First-principles data

## ilmenite-type GeMgO₃
r²SCANh results
net magnetic moment μ: 0.00 μ_B/atom

## LaRuCdH₆ (lanthanum ruthenium cadmium hydride) (space group F-43m)
r2SCAN results
average volume per atom: 10.5 Å³ per atom